Nb7S12 in C2/m by r2SCAN+rVV10 → avg. Bader vol. (Nb) 13.0 Å^3, avg. Bader vol. (S) 22.2 Å^3
Ag3Br3F in Cmcm by r2SCAN+rVV10 → avg. Bader vol. (Ag) 18.6 Å^3, avg. Bader vol. (Br) 29.0 Å^3, avg. Bader vol. (F) 15.3 Å^3
Sn2Rh5Ge in Pbam by DFT-r2SCAN → avg. Bader vol. (Rh) 16.2 Å^3, avg. Bader vol. (Sn) 14.5 Å^3, avg. Bader vol. (Ge) 12.4 Å^3
Ru5HfSc4 in P4/mmm by DFT-r2SCAN → avg. Bader vol. (Sc) 10.0 Å^3, avg. Bader vol. (Hf) 12.7 Å^3, avg. Bader vol. (Ru) 22.2 Å^3
Ir2VTiCa in I-4m2 by DFT-r2SCAN → avg. Bader vol. (Ca) 13.3 Å^3, avg. Bader vol. (Ti) 10.5 Å^3, avg. Bader vol. (V) 11.7 Å^3, avg. Bader vol. (Ir) 29.0 Å^3
RhHf3C in Cmcm by DFT-r2SCAN → avg. Bader vol. (Hf) 14.6 Å^3, avg. Bader vol. (Rh) 25.6 Å^3, avg. Bader vol. (C) 14.1 Å^3
CuPd10Mg6 in P-31m by DFT-r2SCAN → avg. Bader vol. (Mg) 5.3 Å^3, avg. Bader vol. (Pd) 21.7 Å^3, avg. Bader vol. (Cu) 14.4 Å^3
C10H12Br4Cl2CuN2O in P-1 by r2SCAN+rVV10 → avg. Bader vol. (N) 13.3 Å^3, avg. Bader vol. (H) 4.6 Å^3, avg. Bader vol. (Cu) 14.4 Å^3, avg. Bader vol. (C) 10.4 Å^3, avg. Bader vol. (O) 20.3 Å^3, avg. Bader vol. (Br) 37.9 Å^3